{"formula": "Mn3 Pd12 V1", "sg": "P4/mmm, No. 123", "xc": "GGA-PBEsol", "total magnetic moment per atom [μB/atom]": 0.82}
{"formula": "Fe2 Ni3 Pt1 V2", "sg": "I4mm, No. 107", "case": "on the lattice of Mn2Fe2PtNi3", "xc": "r²SCAN", "remark": "doubtful: it relaxed to a cell whose proportions differ from the given one's by over 8%", "elastic constant C13 [GPa]": 174.4, "elastic constant C33 [GPa]": 281.2, "elastic constant C44 [GPa]": 113.3, "largest single-site spin moment (m_max) [Bohr magnetons]": 3.155, "ν (Hill average)": 0.311, "longitudinal acoustic velocity (polycrystalline average) [km/s]": 4.997}
{"formula": "Sn3Sc2Se3Te3", "sg": "C2/m", "xc": "MACE-MPA-0 (machine-learned potential)", "formation energy per atom [eV per atom]": -0.75}
{"formula": "MgSbAlTe4", "sg": "I-4", "xc": "PBE0", "calculated bandgap energy [eV]": 1.20}
{"formula": "In2 Ru1 Zr6", "sg": "P-62m, No. 189", "xc": "GGA-PBEsol", "bulk modulus K [GPa]": 110}
{"formula": "Co1 Fe2", "sg": "P-3m1, No. 164", "case": "+2.4% biaxial strain in the (0001) plane", "xc": "WC", "total magnetic moment per atom [μB/atom]": 2.29}
{"formula": "Ag4 Cu1 Zn4", "sg": "I4/mmm, No. 139", "xc": "HISS", "electronic density of states near the Fermi level (within about 0.2 eV) [states/eV per atom]": 0.213}
{"formula": "Co1 Cu3 Ni4", "sg": "P2/m, No. 10", "case": "+2% biaxial strain in the (001) plane", "xc": "HSE", "calculated bandgap energy [eV]": 0.00}
{"formula": "lanthanum zirconate (La2Zr2O7)", "sg": "Fd-3m, No. 227", "case": "+2% biaxial strain in the (001) plane, other dimensions held", "xc": "HSE", "calculated bandgap energy [eV]": 5.58}
{"formula": "gamma-tungsten oxide (W18O49)", "case": "+1.5% biaxial strain in the (001) plane", "xc": "BLYP", "calculated bandgap energy [eV]": 0.00}
{"formula": "C4H8Cl2N8Zn", "sg": "P2_1/c, No. 14", "case": "at 3 GPa", "xc": "HSE06+D3(BJ)", "remark": "doubtful", "hole eff. mass (directional harmonic avg.) [mₑ]": 6.396}
{"formula": "Al2 In3 P5", "sg": "R-3m, No. 166", "xc": "r²SCAN", "electronic density of states near the Fermi level (within about 0.2 eV) [states/eV per atom]": 0.418}
{"formula": "TiMoCo", "sg": "Imm2", "xc": "GGA-PBEsol", "electronic density of states near the Fermi level (within about 0.2 eV) [states/eV per atom]": 1.109, "mean Fermi speed [10⁵ m/s]": 2.398, "G_Hill [GPa]": 63.78, "E_VRH [GPa]": 174.1, "ν (Hill average)": 0.365, "longitudinal acoustic velocity (polycrystalline average) [km/s]": 6.029}
{"formula": "Al2 La1 Si1 Zn1", "sg": "I4mm, No. 107", "xc": "HSE", "calculated bandgap energy [eV]": 0.00}
{"formula": "Cu1 O3 Y1", "sg": "R-3c, No. 167", "xc": "HSE12s", "calculated bandgap energy [eV]": 0.00}
{"formula": "In5AlAs6", "sg": "Pm", "xc": "PET-MAD-S 1.6 (machine-learned potential)", "remark": "without LO-TO splitting", "highest phonon wavenumber at q = 0 (without LO–TO splitting) [cm^-1]": 339}
{"formula": "As1 Sb1 Y2", "sg": "P3m1, No. 156", "case": "at 6 GPa", "xc": "r²SCAN", "length of lattice vector a [angstrom]": 4.105, "lattice parameter c [angstrom]": 14.08, "mass density [g/cm3]": 6.052, "average distance from each atom to its closest neighbor [angstrom]": 2.923, "minimum distance from As to its nearest neighbors [angstrom]": 2.848, "distance from arsenic to the furthest atom in its first coordination sphere [angstrom]": 2.935}
{"formula": "Ag3 Ca4 Ge1", "sg": "R-3m, No. 166", "case": "-0.8% uniaxial strain along [11-20]", "xc": "GGA-PBEsol", "volume [Å^3/atom]": 23.6}
{"formula": "Cr5 Ta4 V1", "sg": "P4/mmm, No. 123", "xc": "GGA-PBEsol", "electronic density of states near the Fermi level (within about 0.2 eV) [states/eV per atom]": 0.978, "G_Hill [GPa]": 59.32, "E_VRH [GPa]": 164.2, "elastic constant C11 [GPa]": 383.5, "elastic constant C12 [GPa]": 157.3, "elastic constant C13 [GPa]": 162.4}
{"formula": "SnHgSe2", "sg": "I-42d", "xc": "HSE", "calculated bandgap energy [eV]": 0.92}
{"formula": "Ag2 S2 Si1 Te2 Zn1", "sg": "Pm, No. 6", "xc": "r²SCAN", "formation energy per atom [eV per atom]": -0.34}
{"formula": "Pt5 Zn3", "sg": "Cmmm, No. 65", "case": "+2% uniaxial strain along [001]", "xc": "WC", "electronic density of states near the Fermi level (within about 0.2 eV) [states/eV per atom]": 0.531}
{"formula": "Pb2AlNbO6", "sg": "Fm-3m", "xc": "HSE06+BSE", "index of refraction n at a wavelength of 589 nm accounting for electron-hole attraction": 2.628}
{"formula": "Li2HgGeTe2S2", "sg": "C2", "xc": "HSE", "calculated bandgap energy [eV]": 1.92}